First-principles data

Task: estimate the HSE06 ΔSCF on r2SCAN geometries result for an O atom (neighbours Ga at 1.80 Å (which has 4 O), Ga at 1.84 Å (4 O), Zn at 2.03 Å (4 O)) in amorphous InGaZnO4 of low density (4.75 g/cm³) (defect-free, quenched sample 6) (remark: not checked against measurements; a learned potential made the glass).
Answer: ΔEB(O 1s) with respect to the pristine-film O average 0.14 eV